Simulation summary

At the PBEsol+D3 level, zinc tin diarsenide (ZnSnAs₂) (Cm, no. 8) shows a computed electronic band gap of 0.00 eV. As measured, ZnSnAs2 (sphalerite) has a band gap of 0.7 eV (298 K, approximate, high-temperature form).

According to PET-OMat-S+D3(BJ) (machine-learned potential), CdS₇Zn₆ (R3m, no. 160) has a formation energy per atom of -0.83 eV/atom.

According to MACE-MPA-0 (machine-learned potential), CoFeMn₁₄ (P4/mmm, no. 123) has a bulk modulus of 143 GPa.

According to HISS, Al₂C₂Cr₃Nb (P3m1, no. 156) (remark: doubtful: the average over energy may be far from the value at the Fermi level itself, and can even change the other way) has a DOS near E_F (about ±0.2 eV) of 0.254 states/eV per atom.

According to PBEsol, InMgNiPt (F-43m, no. 216) (at 2 GPa) has a DOS near E_F (about ±0.2 eV) of 0.503 states/eV per atom and an average electron speed at the Fermi level of 6.760 10⁵ m/s.

At the MACE-MPA-0 (machine-learned potential) level, FePd2PtNi4 (Pm) shows a modulus of rigidity (Hill average) of 80.48 GPa, a Young's modulus (Voigt–Reuss–Hill average) of 212.4 GPa, a maximum zone-centre vibrational frequency of the computational cell of 241.1 cm⁻¹, a relative energy vs. Pmmm ordering of 5.152 meV/atom, a ν_VRH of 0.320 and a longitudinal sound speed in the polycrystalline material of 5.205 km s⁻¹.

At the r²SCAN+rVV10 level, Mo₃Nb₂W₄ (P-3m1, no. 164) shows a computed electronic band gap of 0.00 eV.

At the r²SCAN+D3(BJ) level, Ti2SnPtS8 (P2/m) (+0.5% biaxial strain in the (001) plane) shows a cell length a of 6.091 Å, a lattice constant b of 3.525 Å, a c lattice constant of 11.35 Å, a mass per unit volume of 4.539 g/cm3, a mean nearest-neighbour distance of 2.437 Å and a minimum distance from Sn to its nearest neighbors of 2.516 Å.